Computed values

Compound & Symmetry & Theory & Result \\
\hline
ZrTi$_2$N$_3$ & I4/mmm, no. 139 & LDA & density of states within about 0.4 eV of the Fermi level 0.408 states/eV per atom \\
Re$_3$WS$_4$Se$_4$ & P-6m2, no. 187 & optB88-vdW & density of states within about 0.4 eV of the Fermi level 0.578 states/eV per atom; largest spin moment on one atom 0.001 μB \\